When WMoSi$_{4}$ in C2/m is calculated with DFT-PBE (remark: doubtful: it includes the strain energy of another functional's geometry), the formation energy is -0.38 eV per atom.